Calculated properties

Compound, Case, Method, Remark, Distance from O to its nearest bonded Zr neighbour [Å], Largest bond length d(O–Zr) [Å], O–Hf bond length to the adsorbate [Å]
"ZrO₂(1̄11) (monoclinic, hydroxylated, bridging OH at 4.5 nm⁻²)", "surface O atom (bonded to 3 Zr, and to Hf of the adsorbate; 0.9 Å below the adsorbate-free surface's top heavy atom) beside the adsorbed product of the step O-H* + Hf(NMe2)4 → O-Hf(NMe2)3* + HNMe2, coverage 0.75 per nm²", r²SCAN+rVV10, the product may have lower forms, 2.20, 2.35, 2.18